crystal  space group  functional  magnitude of e²qQ/h at the Cl site [MHz]  highest Cl NQR frequency [MHz]
C5H9ClI5N5O  P-1  r2SCAN+rVV10  5.32  2.71